Computed values

At the transition-state theory on optB88-vdW//r2SCAN+rVV10 level, Mo(CO)6 adsorbed on a full inhibitor layer of methanesulfonic acid (bound by MeSO3H + NH2* → CH3SO3* + NH3; 3.4 per nm²), less one molecule per cell, on NH2/NH-terminated amorphous Si3N4 (4.3 NH2/nm², 4.3 NH/nm²) (at a gas pressure of 10 Pa, in a 1.16 nm² simulation cell) (remark: not checked against measurements; one patch of a glass that a learned potential made; the slab has a lower form; with estimated vibrations) shows a log10 of the equilibrium fractional coverage by the intact molecule at 250 °C, ignoring reactions of -5.1.

At the transition-state theory on optB88-vdW//r2SCAN+rVV10 level, bis(cyclopentadienyl)cobalt adsorbed on a full inhibitor layer of (dimethylamino)trimethylsilane (bound by SiMe3(NMe2) + H* → SiC3H9* + C2H7N; 2.8 per nm²) on a-SiO2 with an OH site density of 4.1 sites/nm² (at a gas pressure of 10 Pa, in a 1.45 nm² simulation cell) (remark: not checked against measurements; one patch of a glass that a learned potential made; the slab has a lower form; with estimated vibrations) shows a log10 of the equilibrium fractional coverage by the intact molecule at 250 °C, ignoring reactions of -6.2.

According to transition-state theory on rev-vdW-DF2//r2SCAN+rVV10, (2,4-dimethylpentadienyl)(ethylcyclopentadienyl)ruthenium adsorbed on a full inhibitor layer of butanal (bound by butanal → C4H7O* + ½ H2; 3.8 per nm²), less one molecule per cell, on clean Ru(0001) (at a gas pressure of 10 Pa, in a 1.57 nm² simulation cell) (remark: not checked against measurements; with estimated vibrations) has a log10 of the equilibrium fractional coverage by the intact molecule at 250 °C, ignoring reactions of -10.0.

According to transition-state theory on r2SCAN+rVV10, tricarbonyl(trimethylenemethane)ruthenium adsorbed on a full inhibitor layer of HCOOH (bound by HCOOH → CHO2* + ½ H2; 5.6 per nm²), less one molecule per cell, on bare TiN(100) surface (at a gas pressure of 10 Pa, in a 1.78 nm² simulation cell) (remark: not checked against measurements; with estimated vibrations) has a log10 of the equilibrium fractional coverage by the intact molecule at 250 °C, ignoring reactions of -5.1.

At the transition-state theory on ωB97M-V//r2SCAN+rVV10 level, H2 adsorbed on a full inhibitor layer of (diethylamino)trimethylsilane (bound by SiMe3(NEt2) + H* → SiC3H9* + C4H11N; 2.7 per nm²) on a-Al2O3 with an OH site density of 7.2 sites/nm² (at a gas pressure of 10 Pa, in a 1.11 nm² simulation cell) (remark: r2SCAN+rVV10 missed its lab check on layers' densities and losses; one patch of a glass that a learned potential made; the slab has a lower form) shows a log10 of the equilibrium fractional coverage by the intact molecule at 250 °C, ignoring reactions of -7.8.

At the transition-state theory on r2SCAN+rVV10 level, (cyclopentadienyl)tris(dimethylamido)hafnium adsorbed on a full inhibitor layer of HCOOH (bound by HCOOH → CHO2* + ½ H2; 6.7 per nm²) on clean Cu(111) (at a gas pressure of 10 Pa, in a 1.48 nm² simulation cell) (remark: not checked against measurements; with estimated vibrations) shows a log10 of the equilibrium fractional coverage by the intact molecule at 250 °C, ignoring reactions of -7.0.

At the transition-state theory on optB88-vdW//r2SCAN+rVV10 level, pentakis(dimethylamido)tantalum adsorbed on a full inhibitor layer of acetylacetone (enol) (bound by Hacac → C5H7O2* + ½ H2; 2.7 per nm²) on clean W(110) (at a gas pressure of 10 Pa, in a 1.48 nm² simulation cell) (remark: not checked against measurements; with estimated vibrations) shows a log10 of the equilibrium fractional coverage by the intact molecule at 250 °C, ignoring reactions of -7.1.

At the transition-state theory on ωB97M-V//r2SCAN+rVV10 level, HfCl4 adsorbed on a-HfO2 with an OH site density of 6.7 sites/nm² (at a gas pressure of 10 Pa, in a 1.19 nm² simulation cell) (remark: not checked against measurements; one patch of a glass that a learned potential made) shows a log10 of the equilibrium fractional coverage by the intact molecule at 250 °C, ignoring reactions of 0.0.

At the transition-state theory on r2SCAN+rVV10 level, H2 adsorbed on bare Rh(111) (0.99 nm² cell, gas at 10 Pa) (remark: r2SCAN+rVV10's magnetism here may be an artefact; the adsorbed molecule has a nearly broken bond) shows a log10 of the equilibrium fractional coverage by the intact molecule at 250 °C, ignoring reactions of -3.1.